| Formula | Symmetry | Method | Magnetic moment [Bohr magnetons per atom] |
|---|---|---|---|
| TiPaNa2S4 | P2/m | r2SCAN | 0.00 |
| PtNiY6 | Pmc21 | r2SCAN | 0.17 |
| Sn4VHf | I4/mcm | r2SCAN | 0.16 |
| CrSbBr6 | C2 | r²SCAN+U+rVV10 | 0.00 |